Calculated properties

[r²SCAN] amorphous InGaZnO4 of low density (5.53 g/cm³), Zn atom (bonded to 4 O; to 3 O without the defect; 2.18 Å from the defect) at an O vacancy (charge +2; the missing O was bonded to 1 Ga and 2 Zn; nearest metals Zn at 2.2 Å, Ga at 2.3 Å, Zn at 2.5 Å, Zn at 3.1 Å and Ga at 3.7 Å) (remark: not checked against measurements; a learned potential made the glass; without the cell's charged background, about 0.2 eV higher per unit of positive charge; with the core hole its sign may differ): initial-state Zn 1s binding energy relative to the average for zinc in the defect-free film = 0.76 eV, change in the atom's initial-state Zn 1s binding energy on introducing the defect = 0.69 eV